Calculated properties

Within r2SCAN, tetragonal ZrTiSi2Se2 [P4mm] is found to have a volume of 17.9 Å³/atom.

CrPt9Au2 [P4/mmm] was studied in PBEsol, where its volume equals 15.1 Å³/atom.

trigonal PbTiAs2O8 [P-3] was studied in PBEsol, where its volume equals 13.5 Å³/atom.

Within HSE06, cubic CuBSi4N4 [P-43m] is found to have a volume of 25.1 Å³/atom.